Computed values

HSE06 hybrid DFT predicts that the Bi–vacancy pair (Bi_Ge–V_Ge) in diamond-cubic Ge (Fd-3m, #227) (at the measured lattice, charge 0, spin 1/2, about Cs symmetry, nucleus: Bi with 3 Ge at 2.76 to 2.77 Å, part of the defect, 3.28 Å from the atom with the most spin) (remark: probably depends on the cell's size; sensitive to the k-mesh; rough, as it's sensitive to the k-mesh; the isotropic part lacks core polarization) has a principal ²⁰⁹Bi hyperfine value (smallest in size) of 45.9 MHz, a principal ²⁰⁹Bi hyperfine value (middle in size) of 57.1 MHz and a principal ²⁰⁹Bi hyperfine value (largest in size) of 99.5 MHz.